Relaxed structures from a DFT study of the intrinsic stacking fault on (111) in a random zinc-blende Cd0.75Hg0.25Te alloy

They can include metastable forms and reference structures, such as a clean host or a free molecule. Learned potentials proposed many of the starting structures, and made any amorphous part.

The alloy (54 Cd, 18 Hg and 72 Te atoms), relaxed in r2SCAN:
144
Lattice="13.919 -8.0361 0 0 16.0723 0 0 -2.6787 22.7486" pbc="T T T"
Cd 11.6 -6.698 0.475
Cd 4.638 -2.678 0.473
Hg 9.277 -2.683 0.476
Cd 2.321 1.338 0.474
Cd 6.956 1.342 0.474
Hg 11.599 1.339 0.474
Hg 0.001 5.355 0.471
Cd 4.643 5.357 0.473
Cd 9.279 5.358 0.473
Cd 2.321 9.373 0.473
Cd 6.959 9.369 0.471
Cd -0.001 13.395 0.475
Te 11.602 -6.696 3.314
Te 4.642 -2.669 3.313
Te 9.276 -2.681 3.322
Te 2.321 1.341 3.314
Te 6.96 1.342 3.314
Te 11.595 1.341 3.317
Te 0.007 5.356 3.317
Te 4.642 5.359 3.313
Te 9.281 5.359 3.313
Te 2.321 9.372 3.312
Te 6.967 9.374 3.311
Te 0.002 13.402 3.314
Cd 9.283 -5.36 4.261
Cd 2.321 -1.338 4.263
Cd 6.962 -1.334 4.262
Hg 11.602 -1.34 4.264
Cd 0.001 2.678 4.26
Cd 4.64 2.681 4.259
Cd 9.277 2.681 4.261
Cd 2.325 6.698 4.262
Cd 6.961 6.699 4.258
Cd 11.598 6.699 4.26
Hg 0 10.715 4.262
Hg 4.641 10.716 4.262
Te 9.283 -5.353 7.1
Te 2.322 -1.34 7.102
Te 6.956 -1.343 7.101
Te 11.607 -1.344 7.112
Te 0.002 2.677 7.101
Te 4.639 2.678 7.1
Te 9.279 2.682 7.1
Te 2.315 6.691 7.1
Te 6.96 6.689 7.097
Te 11.608 6.691 7.099
Te 0.001 10.714 7.111
Te 4.642 10.72 7.107
Cd 6.964 -4.02 8.05
Cd 0.001 -0.001 8.049
Cd 4.642 0.001 8.046
Cd 2.321 4.016 8.049
Cd 6.957 4.012 8.05
Cd 11.598 4.016 8.049
Hg 4.642 8.035 8.049
Hg 9.281 8.034 8.047
Cd 2.319 12.056 8.045
Cd 11.602 -4.024 8.052
Hg 9.281 -0.002 8.054
Cd 0.004 8.037 8.052
Te 6.968 -4.023 10.888
Te 11.601 -4.016 10.891
Te 0 0.008 10.887
Te 4.634 0.005 10.884
Te 9.283 -0.001 10.899
Te 2.319 4.019 10.889
Te 6.958 4.029 10.887
Te 11.59 4.015 10.888
Te 0 8.037 10.892
Te 4.639 8.037 10.899
Te 9.28 8.038 10.896
Te 2.32 12.048 10.886
Cd 11.601 -6.696 11.839
Hg 4.64 -2.679 11.837
Cd 9.28 -2.68 11.844
Cd 2.318 1.341 11.842
Hg 6.956 1.343 11.839
Cd 11.602 1.343 11.843
Cd 0.001 5.358 11.842
Cd 4.636 5.356 11.841
Cd 9.28 5.359 11.841
Hg 13.917 5.357 11.838
Cd 2.318 9.376 11.844
Cd 6.959 9.375 11.842
Te 11.593 -6.693 14.685
Te 4.645 -2.674 14.689
Te 9.279 -2.677 14.689
Te 2.324 1.343 14.686
Te 6.959 1.342 14.695
Te 11.599 1.335 14.687
Te 0 5.357 14.687
Te 4.638 5.357 14.687
Te 9.274 5.361 14.686
Te 2.318 9.372 14.689
Te 6.959 9.374 14.688
Te 0 13.396 14.689
Cd 6.961 -4.02 15.634
Cd 11.598 -4.016 15.638
Hg -0.001 0.003 15.645
Cd 4.638 0.002 15.639
Cd 9.279 0.001 15.638
Cd 2.319 4.019 15.64
Cd 6.96 4.02 15.64
Hg 11.6 4.02 15.644
Cd 0.001 8.036 15.64
Cd 4.638 8.038 15.635
Cd 9.279 8.037 15.641
Hg 2.321 12.057 15.645
Te 13.917 -8.035 18.497
Te 6.954 -4.021 18.481
Te 11.6 -4.019 18.483
Te 4.641 -0.003 18.485
Te 9.278 0.006 18.483
Te 13.912 -0.005 18.484
Te 2.317 4.017 18.485
Te 6.958 4.018 18.486
Te 11.597 4.018 18.497
Te 4.633 8.028 18.481
Te 9.282 8.033 18.484
Te 2.319 12.058 18.496
Cd 11.594 -6.691 19.433
Cd 4.643 -2.68 19.437
Hg 9.274 -2.68 19.439
Cd 13.916 -2.68 19.433
Cd 2.322 1.339 19.43
Cd 6.958 1.339 19.433
Cd 11.599 1.337 19.433
Cd 4.637 5.353 19.434
Cd 9.275 5.358 19.434
Cd 13.916 5.358 19.435
Hg 2.316 9.374 19.441
Hg 6.953 9.37 19.437
Te 11.598 -6.702 22.271
Te 4.641 -2.68 22.275
Te 9.275 -2.679 22.28
Te 2.331 1.333 22.27
Te 6.962 1.339 22.273
Te 11.6 1.349 22.272
Te 0.004 5.359 22.271
Te 4.639 5.354 22.274
Te 9.281 5.357 22.274
Te 2.318 9.374 22.288
Te 6.951 9.369 22.28
Te 0.001 13.395 22.277

The alloy (54 Cd, 18 Hg and 72 Te atoms), relaxed in r2SCAN:
144
Lattice="13.919 -8.0361 0 0 16.0723 0 2.3198 1.3394 22.7486" pbc="T T T"
Hg 9.277 -2.682 0.476
Hg 13.921 -2.68 0.471
Cd 2.321 1.339 0.474
Cd 6.957 1.343 0.474
Hg 11.599 1.34 0.474
Cd 4.644 5.357 0.473
Cd 9.28 5.359 0.473
Cd 13.918 5.36 0.474
Cd 2.321 9.373 0.473
Cd 6.959 9.37 0.471
Cd 11.6 9.376 0.475
Cd 4.639 13.396 0.473
Te 9.274 -2.683 3.323
Te 13.925 -2.683 3.317
Te 2.32 1.339 3.314
Te 6.958 1.34 3.314
Te 11.593 1.338 3.317
Te 4.64 5.356 3.313
Te 9.28 5.357 3.313
Te 13.919 5.364 3.314
Te 2.32 9.369 3.312
Te 6.966 9.372 3.31
Te 11.6 9.374 3.314
Te 4.64 13.401 3.313
Cd 13.919 -5.36 4.261
Cd 6.96 -1.336 4.263
Hg 11.6 -1.343 4.264
Cd 4.639 2.679 4.261
Cd 9.275 2.679 4.261
Hg 13.917 2.677 4.261
Cd 2.323 6.696 4.262
Cd 6.959 6.697 4.257
Cd 11.597 6.696 4.26
Hg 4.639 10.714 4.261
Cd 9.282 10.71 4.262
Cd 2.32 14.732 4.263
Te 13.922 -5.357 7.102
Te 6.957 -1.341 7.101
Te 11.609 -1.343 7.112
Te 4.64 2.68 7.102
Te 9.28 2.684 7.1
Te 13.921 2.68 7.11
Te 2.315 6.693 7.1
Te 6.961 6.691 7.096
Te 11.609 6.693 7.098
Te 4.643 10.722 7.107
Te 9.284 10.721 7.1
Te 2.323 14.736 7.102
Cd 4.644 0.002 8.049
Cd 6.959 4.015 8.049
Cd 11.599 4.017 8.048
Hg 4.642 8.037 8.048
Hg 9.282 8.035 8.047
Cd 13.921 8.036 8.049
Cd 2.32 12.058 8.043
Cd 6.965 12.054 8.05
Cd 11.603 -4.023 8.052
Hg 9.283 0 8.054
Cd 13.924 0.004 8.052
Cd 2.322 4.018 8.051
Te 11.6 -4.018 10.891
Te 4.634 0.002 10.888
Te 9.284 -0.004 10.899
Te 13.918 0 10.892
Te 2.319 4.018 10.891
Te 6.958 4.027 10.886
Te 11.589 4.013 10.886
Te 4.639 8.036 10.898
Te 9.279 8.037 10.896
Te 13.918 8.041 10.888
Te 2.318 12.046 10.883
Te 6.967 12.049 10.888
Cd 9.279 -2.682 11.845
Cd 13.92 -2.679 11.841
Cd 2.318 1.339 11.841
Hg 6.956 1.341 11.839
Cd 11.602 1.341 11.844
Cd 4.636 5.355 11.84
Cd 9.278 5.359 11.842
Hg 13.916 5.355 11.839
Cd 2.318 9.373 11.844
Cd 6.958 9.374 11.84
Cd 11.6 9.374 11.84
Hg 4.639 13.392 11.839
Te 9.279 -2.679 14.689
Te 13.912 -2.675 14.685
Te 2.319 1.34 14.687
Te 6.964 1.344 14.692
Te 11.6 1.341 14.689
Te 4.644 5.361 14.686
Te 9.278 5.36 14.687
Te 13.918 5.353 14.691
Te 2.319 9.375 14.688
Te 6.958 9.375 14.687
Te 11.592 9.378 14.686
Te 4.638 13.391 14.691
Cd 11.598 -4.019 15.64
Hg 4.641 0.001 15.646
Cd 9.282 -0.002 15.635
Cd 13.919 0.001 15.639
Hg 2.32 4.019 15.644
Cd 6.959 4.021 15.64
Cd 11.596 4.019 15.638
Cd 4.638 8.037 15.64
Cd 9.278 8.037 15.641
Hg 13.918 8.037 15.645
Cd 2.32 12.054 15.638
Cd 6.958 12.056 15.634
Te 11.603 -4.02 18.484
Te 4.64 0.005 18.497
Te 9.274 -0.001 18.481
Te 13.921 0.001 18.483
Te 2.319 4.021 18.496
Te 6.961 4.017 18.485
Te 11.598 4.026 18.483
Te 4.638 8.036 18.485
Te 9.278 8.037 18.486
Te 13.917 8.038 18.497
Te 6.953 12.047 18.481
Te 2.313 12.051 18.484
Hg 9.273 -2.683 19.436
Cd 13.914 -2.672 19.433
Cd 2.318 1.342 19.434
Cd 6.963 1.34 19.436
Hg 11.594 1.34 19.439
Cd 4.642 5.358 19.429
Cd 9.278 5.358 19.433
Cd 13.919 5.357 19.434
Cd 2.318 9.375 19.432
Cd 6.957 9.372 19.434
Cd 11.595 9.377 19.434
Hg 4.636 13.394 19.443
Te 9.271 -2.684 22.279
Te 13.919 -2.683 22.271
Te 2.322 1.342 22.276
Te 6.961 1.34 22.275
Te 11.595 1.34 22.28
Te 4.651 5.352 22.27
Te 9.283 5.358 22.273
Te 13.92 5.368 22.272
Te 2.324 9.378 22.271
Te 6.959 9.374 22.274
Te 11.601 9.377 22.274
Te 4.639 13.394 22.288

The alloy (54 Cd, 18 Hg and 72 Te atoms), relaxed in r2SCAN:
144
Lattice="13.919 -8.0361 0 0 16.0723 0 -2.3198 1.3394 22.7484" pbc="T T T"
Cd 11.6 -6.697 0.475
Cd 4.638 -2.676 0.473
Hg 9.277 -2.682 0.477
Cd 2.32 1.339 0.474
Cd 6.956 1.343 0.474
Hg 11.599 1.34 0.474
Hg 0.001 5.356 0.471
Cd 4.643 5.357 0.473
Cd 9.279 5.359 0.473
Cd 2.321 9.374 0.473
Cd 6.959 9.37 0.472
Cd -0.002 13.396 0.474
Te 11.603 -6.698 3.314
Te 4.644 -2.671 3.313
Te 9.277 -2.683 3.323
Te 2.323 1.339 3.314
Te 6.961 1.34 3.314
Te 11.596 1.338 3.318
Te 0.009 5.353 3.317
Te 4.643 5.357 3.313
Te 9.283 5.357 3.313
Te 2.323 9.37 3.311
Te 6.969 9.371 3.311
Te 0.003 13.4 3.314
Cd 2.323 -1.34 4.263
Cd 6.963 -1.336 4.262
Hg 11.603 -1.343 4.265
Cd 0.002 2.676 4.261
Cd 4.641 2.679 4.26
Cd 9.278 2.679 4.261
Cd 2.326 6.696 4.262
Cd 6.962 6.697 4.258
Cd 11.6 6.696 4.26
Hg 0.001 10.713 4.261
Hg 4.642 10.714 4.262
Cd 9.284 10.71 4.263
Te 9.281 -5.351 7.101
Te 2.32 -1.337 7.102
Te 6.955 -1.341 7.101
Te 11.605 -1.342 7.112
Te 0 2.679 7.102
Te 4.637 2.68 7.101
Te 9.277 2.685 7.1
Te 2.312 6.693 7.1
Te 6.959 6.691 7.097
Te 11.606 6.693 7.099
Te -0.001 10.716 7.11
Te 4.64 10.722 7.107
Cd 6.962 -4.017 8.049
Cd 0 0 8.049
Cd 4.641 0.002 8.047
Cd 2.319 4.017 8.049
Cd 11.597 4.018 8.047
Hg 4.639 8.037 8.048
Hg 9.279 8.035 8.049
Cd 2.318 12.058 8.044
Cd 11.601 -4.022 8.054
Hg 9.28 0.001 8.054
Cd 6.956 4.014 8.05
Cd 0.003 8.04 8.052
Te 6.968 -4.023 10.887
Te 11.601 -4.017 10.893
Te 0.001 0.004 10.888
Te 4.634 0.002 10.886
Te 9.284 -0.002 10.899
Te 2.32 4.017 10.889
Te 6.958 4.027 10.887
Te 11.59 4.013 10.886
Te 0 8.036 10.892
Te 4.639 8.036 10.898
Te 9.28 8.037 10.898
Te 2.319 12.046 10.885
Cd 11.601 -6.697 11.837
Hg 4.641 -2.681 11.84
Cd 9.28 -2.681 11.843
Cd 2.317 1.339 11.842
Hg 6.957 1.341 11.84
Cd 11.602 1.341 11.844
Cd 0.001 5.357 11.841
Cd 4.636 5.356 11.842
Cd 9.279 5.359 11.841
Cd 2.319 9.373 11.844
Cd 6.959 9.375 11.839
Hg -0.002 13.391 11.84
Te 11.6 -6.696 14.685
Te 4.64 -2.679 14.694
Te 9.273 -2.674 14.687
Te 2.325 1.344 14.686
Te 6.96 1.341 14.696
Te 11.601 1.339 14.689
Te 0.006 5.361 14.686
Te 4.638 5.359 14.687
Te 9.28 5.353 14.686
Te 2.32 9.375 14.689
Te 6.953 9.379 14.685
Te -0.002 13.39 14.692
Cd 6.959 -4.018 15.64
Hg 11.598 -4.017 15.643
Hg 0.001 0 15.647
Cd 4.64 0 15.634
Cd 9.281 0.002 15.639
Cd 2.32 4.018 15.641
Cd 6.959 4.022 15.637
Cd 11.598 4.018 15.639
Cd 0 8.036 15.641
Cd 4.64 8.035 15.64
Hg 9.279 8.038 15.644
Cd 2.32 12.055 15.634
Te 6.963 -4.02 18.484
Te 11.598 -4.015 18.496
Te 0 0.005 18.496
Te 4.635 -0.002 18.481
Te 9.28 0.001 18.484
Te 2.321 4.017 18.485
Te 6.958 4.025 18.483
Te 11.592 4.015 18.484
Te -0.002 8.036 18.486
Te 4.638 8.037 18.486
Te 9.277 8.038 18.495
Te 2.313 12.048 18.481
Cd 11.596 -6.695 19.433
Cd 9.274 -2.673 19.432
Cd 2.323 1.34 19.436
Hg 6.954 1.34 19.44
Cd 11.597 1.339 19.433
Cd 0.002 5.358 19.429
Cd 4.638 5.358 19.433
Cd 9.278 5.357 19.433
Cd 2.317 9.372 19.434
Cd 6.955 9.377 19.433
Hg -0.004 13.394 19.442
Hg 4.634 13.389 19.437
Te 11.6 -6.694 22.275
Te 9.278 -2.683 22.271
Te 2.32 1.34 22.275
Te 6.954 1.34 22.28
Te 11.603 1.342 22.271
Te 0.011 5.352 22.27
Te 4.642 5.358 22.273
Te 9.279 5.368 22.271
Te 2.319 9.374 22.273
Te 6.96 9.377 22.274
Te -0.002 13.394 22.288
Te 4.631 13.388 22.28

The alloy (54 Cd, 18 Hg and 72 Te atoms), relaxed in r2SCAN:
144
Lattice="13.919 -8.0361 0 0 16.0723 0 2.3198 1.3394 22.7487" pbc="T T T"
Hg 9.278 -2.681 0.481
Hg 13.919 -2.679 0.477
Cd 2.32 1.34 0.472
Cd 6.957 1.343 0.473
Hg 11.598 1.338 0.481
Cd 4.642 5.358 0.472
Cd 9.28 5.359 0.472
Cd 13.918 5.359 0.472
Cd 2.32 9.374 0.472
Cd 6.96 9.37 0.471
Cd 11.601 9.376 0.473
Cd 4.639 13.396 0.472
Te 9.276 -2.682 3.325
Te 13.927 -2.682 3.321
Te 2.322 1.34 3.312
Te 6.96 1.341 3.313
Te 11.595 1.34 3.322
Te 4.642 5.358 3.312
Te 9.281 5.358 3.313
Te 13.922 5.365 3.312
Te 2.322 9.371 3.311
Te 6.968 9.372 3.31
Te 11.602 9.375 3.312
Te 4.643 13.402 3.312
Cd 13.92 -5.361 4.261
Cd 6.961 -1.334 4.263
Hg 11.601 -1.342 4.268
Cd 4.64 2.68 4.259
Cd 9.275 2.681 4.263
Hg 13.92 2.679 4.262
Cd 2.326 6.698 4.263
Cd 6.961 6.697 4.258
Cd 11.599 6.697 4.258
Hg 4.641 10.715 4.261
Cd 9.284 10.71 4.261
Cd 2.322 14.733 4.261
Te 13.919 -5.359 7.102
Te 6.955 -1.343 7.101
Te 11.605 -1.344 7.115
Te 4.637 2.678 7.1
Te 9.276 2.683 7.101
Te 13.918 2.678 7.111
Te 2.313 6.692 7.101
Te 6.959 6.689 7.097
Te 11.606 6.691 7.097
Te 4.641 10.72 7.107
Te 9.282 10.719 7.1
Te 2.321 14.733 7.1
Cd 4.641 0.001 8.047
Cd 2.319 4.016 8.05
Cd 11.597 4.016 8.048
Hg 4.64 8.035 8.05
Hg 9.28 8.033 8.047
Cd 13.919 8.034 8.047
Cd 2.318 12.057 8.043
Cd 6.963 12.053 8.049
Cd 11.601 -4.025 8.053
Hg 9.279 -0.001 8.057
Cd 13.922 0.003 8.053
Cd 6.955 4.013 8.051
Te 11.603 -4.017 10.893
Te 4.635 0.001 10.886
Te 9.284 -0.002 10.902
Te 13.92 0.002 10.894
Te 2.32 4.018 10.889
Te 6.958 4.027 10.888
Te 11.591 4.014 10.886
Te 4.64 8.037 10.899
Te 9.282 8.037 10.896
Te 13.921 8.04 10.886
Te 2.321 12.048 10.884
Te 6.971 12.049 10.887
Cd 9.282 -2.681 11.841
Cd 13.922 -2.678 11.836
Cd 2.318 1.339 11.836
Hg 6.956 1.341 11.838
Cd 11.602 1.342 11.842
Cd 4.637 5.356 11.838
Cd 9.279 5.359 11.836
Hg 13.919 5.354 11.836
Cd 2.32 9.375 11.84
Cd 6.961 9.375 11.836
Cd 11.604 9.374 11.834
Hg 4.643 13.391 11.836
Te 9.28 -2.68 14.68
Te 13.918 -2.666 14.675
Te 2.324 1.344 14.674
Te 6.957 1.34 14.687
Te 11.598 1.341 14.681
Te 4.637 5.358 14.679
Te 9.268 5.354 14.674
Te 13.917 5.353 14.679
Te 2.319 9.376 14.68
Te 6.958 9.375 14.677
Te 11.592 9.379 14.673
Te 4.645 13.389 14.681
Hg 13.918 -5.355 15.625
Cd 6.961 -1.34 15.625
Cd 11.595 -1.337 15.63
Cd 4.638 2.682 15.632
Cd 9.28 2.679 15.628
Cd 13.917 2.676 15.632
Cd 2.321 6.698 15.633
Cd 6.956 6.699 15.63
Hg 11.596 6.697 15.626
Cd 4.638 10.713 15.63
Cd 9.276 10.715 15.63
Hg 2.321 14.733 15.625
Te 13.917 -5.356 18.48
Te 6.957 -1.334 18.472
Te 11.6 -1.341 18.474
Te 4.639 2.678 18.477
Te 9.273 2.682 18.474
Te 13.925 2.683 18.476
Te 2.32 6.698 18.477
Te 6.958 6.697 18.475
Te 11.597 6.697 18.481
Te 4.639 10.712 18.475
Te 9.277 10.706 18.474
Te 2.312 14.738 18.48
Hg 9.275 -2.681 19.431
Cd 13.919 -2.676 19.425
Cd 2.319 1.344 19.426
Cd 6.959 1.34 19.431
Hg 11.6 1.341 19.433
Cd 4.639 5.357 19.424
Cd 9.278 5.358 19.426
Cd 13.915 5.356 19.428
Cd 2.32 9.375 19.427
Cd 6.956 9.376 19.429
Cd 11.599 9.377 19.426
Hg 4.636 13.398 19.434
Te 9.273 -2.684 22.28
Te 13.919 -2.681 22.271
Te 2.321 1.341 22.273
Te 6.96 1.34 22.274
Te 11.595 1.339 22.281
Te 4.648 5.354 22.27
Te 9.282 5.359 22.273
Te 13.92 5.364 22.272
Te 2.322 9.377 22.273
Te 6.959 9.374 22.274
Te 11.602 9.377 22.273
Te 4.639 13.393 22.286

The alloy (54 Cd, 18 Hg and 72 Te atoms), relaxed in r2SCAN:
144
Lattice="13.919 -8.0361 0 0 16.0723 0 -2.3198 1.3394 22.7488" pbc="T T T"
Cd 11.601 -6.697 0.473
Cd 4.638 -2.677 0.473
Hg 9.277 -2.681 0.482
Cd 2.32 1.339 0.472
Cd 6.956 1.342 0.473
Hg 11.598 1.339 0.48
Hg 0 5.357 0.477
Cd 4.641 5.357 0.471
Cd 9.28 5.358 0.472
Cd 2.319 9.373 0.473
Cd 6.959 9.37 0.471
Cd -0.002 13.395 0.472
Te 11.601 -6.698 3.312
Te 4.642 -2.671 3.313
Te 9.275 -2.682 3.326
Te 2.321 1.34 3.312
Te 6.959 1.341 3.313
Te 11.594 1.34 3.321
Te 0.007 5.354 3.321
Te 4.641 5.357 3.312
Te 9.281 5.357 3.312
Te 2.321 9.371 3.311
Te 6.967 9.372 3.31
Te 0.001 13.401 3.312
Cd 2.321 -1.339 4.262
Cd 6.961 -1.334 4.264
Hg 11.601 -1.342 4.268
Cd 0 2.675 4.26
Cd 4.639 2.68 4.259
Cd 9.275 2.681 4.262
Cd 2.325 6.698 4.263
Cd 6.96 6.697 4.257
Cd 11.598 6.697 4.258
Hg 0 10.715 4.261
Hg 4.641 10.715 4.262
Cd 9.283 10.709 4.262
Te 9.284 -5.353 7.1
Te 2.323 -1.339 7.101
Te 6.957 -1.343 7.102
Te 11.608 -1.344 7.115
Te 0.003 2.677 7.101
Te 4.639 2.678 7.1
Te 9.279 2.683 7.101
Te 2.316 6.692 7.101
Te 6.961 6.688 7.097
Te 11.609 6.69 7.097
Te 0.002 10.715 7.111
Te 4.644 10.72 7.107
Cd 6.966 -4.019 8.049
Cd 0.002 -0.002 8.048
Cd 4.643 0.001 8.048
Cd 2.322 4.016 8.05
Cd 11.599 4.016 8.048
Hg 4.643 8.035 8.049
Hg 9.282 8.033 8.047
Cd 2.321 12.057 8.044
Cd 11.604 -4.025 8.053
Hg 9.282 -0.001 8.057
Cd 6.958 4.012 8.051
Cd 0.006 8.039 8.053
Te 6.969 -4.023 10.887
Te 11.601 -4.017 10.892
Te -0.002 0.004 10.886
Te 4.632 0.002 10.887
Te 9.281 -0.001 10.902
Te 2.317 4.019 10.889
Te 6.955 4.026 10.888
Te 11.588 4.014 10.887
Te -0.002 8.039 10.893
Te 4.638 8.038 10.899
Te 9.279 8.037 10.896
Te 2.319 12.049 10.885
Cd 11.6 -6.697 11.833
Cd 9.28 -2.681 11.84
Cd 2.315 1.339 11.836
Hg 6.953 1.341 11.84
Cd 11.6 1.342 11.841
Cd 0 5.359 11.836
Cd 4.634 5.357 11.837
Cd 9.276 5.358 11.836
Cd 2.317 9.376 11.839
Cd 6.959 9.375 11.836
Hg -0.003 13.39 11.838
Hg 4.641 13.391 11.836
Te 11.593 -6.691 14.673
Te 4.648 -2.684 14.681
Te 9.281 -2.679 14.68
Te 2.325 1.343 14.673
Te 6.958 1.341 14.69
Te 11.598 1.341 14.68
Te 0 5.371 14.675
Te 4.638 5.36 14.677
Te 9.268 5.354 14.674
Te 2.319 9.377 14.679
Te 6.961 9.375 14.677
Te -0.001 13.39 14.681
Cd 9.277 -5.356 15.633
Hg 2.321 -1.34 15.626
Cd 6.962 -1.338 15.627
Cd 11.597 -1.337 15.633
Hg 0 2.682 15.624
Cd 4.639 2.683 15.629
Cd 9.28 2.679 15.631
Cd 2.322 6.699 15.63
Cd 6.957 6.699 15.63
Hg 11.597 6.698 15.624
Cd -0.001 10.714 15.632
Cd 4.639 10.712 15.628
Te 9.277 -5.356 18.477
Te 2.318 -1.337 18.478
Te 6.961 -1.341 18.474
Te 11.599 -1.34 18.478
Te 0 2.677 18.479
Te 4.634 2.683 18.474
Te 9.285 2.681 18.476
Te 2.32 6.698 18.475
Te 6.958 6.697 18.475
Te 11.592 6.701 18.478
Te 0 10.712 18.477
Te 4.64 10.707 18.473
Cd 11.598 -6.693 19.425
Cd 9.279 -2.676 19.428
Cd 2.321 1.34 19.428
Hg 6.958 1.34 19.433
Cd 11.599 1.338 19.428
Cd 0 5.357 19.422
Cd 4.64 5.359 19.427
Cd 9.276 5.355 19.426
Cd 2.32 9.376 19.429
Cd 6.96 9.375 19.428
Hg -0.005 13.397 19.434
Hg 4.637 13.393 19.431
Te 11.6 -6.695 22.272
Te 9.278 -2.681 22.273
Te 2.32 1.339 22.274
Te 6.955 1.339 22.281
Te 11.601 1.341 22.273
Te 0.008 5.353 22.269
Te 4.642 5.358 22.273
Te 9.28 5.364 22.271
Te 2.319 9.374 22.274
Te 6.961 9.376 22.273
Te -0.002 13.393 22.287
Te 4.632 13.388 22.281

The alloy (54 Cd, 18 Hg and 72 Te atoms), relaxed in r2SCAN:
144
Lattice="13.919 -8.0361 0 0 16.0723 0 0 -2.6787 22.7485" pbc="T T T"
Cd 11.6 -6.696 0.474
Cd 4.638 -2.678 0.472
Hg 9.277 -2.682 0.481
Cd 2.32 1.339 0.473
Cd 6.956 1.342 0.474
Hg 11.598 1.338 0.48
Hg 0 5.357 0.478
Cd 4.642 5.358 0.472
Cd 9.28 5.359 0.472
Cd 2.319 9.374 0.471
Cd 6.96 9.37 0.471
Cd -0.001 13.394 0.471
Te 11.602 -6.698 3.313
Te 4.642 -2.671 3.312
Te 9.275 -2.683 3.325
Te 2.321 1.339 3.313
Te 6.959 1.34 3.314
Te 11.594 1.339 3.321
Te 0.007 5.354 3.322
Te 4.642 5.357 3.313
Te 9.281 5.357 3.313
Te 2.321 9.37 3.31
Te 6.968 9.371 3.31
Te 0.002 13.4 3.311
Cd 9.283 -5.363 4.262
Cd 2.321 -1.34 4.261
Cd 6.961 -1.335 4.263
Hg 11.601 -1.342 4.268
Cd 0.001 2.675 4.261
Cd 4.639 2.679 4.26
Cd 9.275 2.68 4.262
Cd 2.326 6.698 4.263
Cd 6.96 6.697 4.258
Cd 11.599 6.696 4.258
Hg 0.001 10.715 4.261
Hg 4.641 10.714 4.261
Te 9.283 -5.351 7.101
Te 2.322 -1.337 7.101
Te 6.956 -1.341 7.102
Te 11.606 -1.342 7.115
Te 0.001 2.679 7.102
Te 4.638 2.68 7.1
Te 9.278 2.685 7.101
Te 2.314 6.694 7.101
Te 6.96 6.691 7.097
Te 11.608 6.693 7.097
Te 0.001 10.717 7.111
Te 4.642 10.723 7.107
Cd 6.965 -4.018 8.049
Cd 0.001 0 8.048
Cd 4.642 0.003 8.047
Cd 2.321 4.018 8.05
Cd 11.598 4.018 8.047
Hg 4.642 8.038 8.05
Hg 9.281 8.035 8.048
Cd 2.32 12.059 8.043
Cd 11.602 -4.023 8.054
Hg 9.28 0.001 8.056
Cd 6.957 4.015 8.05
Cd 0.004 8.041 8.053
Te 6.97 -4.026 10.887
Te 11.601 -4.02 10.893
Te 0 0.002 10.886
Te 4.634 0 10.886
Te 9.282 -0.004 10.901
Te 2.319 4.015 10.89
Te 6.957 4.024 10.888
Te 11.59 4.012 10.886
Te -0.001 8.035 10.893
Te 4.639 8.034 10.9
Te 9.281 8.034 10.897
Te 2.32 12.045 10.884
Cd 11.602 -6.7 11.835
Hg 4.642 -2.683 11.834
Cd 9.281 -2.683 11.841
Cd 2.317 1.336 11.838
Hg 6.955 1.339 11.838
Cd 11.601 1.34 11.84
Cd 0.001 5.356 11.836
Cd 4.636 5.354 11.837
Cd 9.279 5.356 11.836
Cd 2.318 9.373 11.84
Cd 6.96 9.372 11.837
Hg -0.001 13.389 11.836
Te 11.593 -6.692 14.675
Te 4.647 -2.683 14.679
Te 9.28 -2.678 14.681
Te 2.325 1.343 14.675
Te 6.958 1.342 14.687
Te 11.597 1.342 14.679
Te -0.001 5.37 14.675
Te 4.637 5.359 14.677
Te 9.27 5.354 14.675
Te 2.318 9.377 14.68
Te 6.96 9.375 14.679
Te 0 13.391 14.679
Cd 9.275 -5.356 15.632
Hg 2.322 -1.339 15.627
Cd 6.963 -1.338 15.626
Cd 11.596 -1.337 15.631
Hg 0 2.682 15.627
Cd 4.639 2.683 15.632
Cd 9.28 2.68 15.63
Cd 2.321 6.699 15.63
Cd 6.957 6.699 15.628
Hg 11.597 6.698 15.627
Cd -0.001 10.713 15.63
Cd 4.638 10.711 15.625
Te 9.28 -5.358 18.475
Te 2.32 -1.34 18.483
Te 6.953 -1.334 18.473
Te 11.603 -1.335 18.475
Te 0 2.68 18.482
Te 4.639 2.68 18.477
Te 9.278 2.679 18.476
Te 13.912 2.685 18.474
Te 2.319 6.694 18.474
Te 6.958 6.688 18.472
Te 11.597 6.699 18.482
Te 4.638 10.721 18.471
Cd 11.598 -6.693 19.426
Cd 4.642 -2.677 19.431
Hg 9.278 -2.676 19.434
Cd 13.917 -2.678 19.425
Cd 2.319 1.34 19.423
Cd 6.96 1.342 19.428
Cd 11.598 1.34 19.427
Cd 4.637 5.359 19.429
Cd 9.279 5.357 19.426
Cd 13.917 5.361 19.428
Hg 2.319 9.379 19.432
Hg 6.955 9.373 19.429
Te 11.599 -6.7 22.272
Te 4.64 -2.679 22.275
Te 9.275 -2.679 22.281
Te 2.328 1.336 22.27
Te 6.962 1.34 22.273
Te 11.599 1.346 22.271
Te 0.001 5.359 22.271
Te 4.639 5.356 22.274
Te 9.281 5.358 22.273
Te 2.318 9.374 22.283
Te 6.952 9.37 22.279
Te 0.001 13.395 22.274
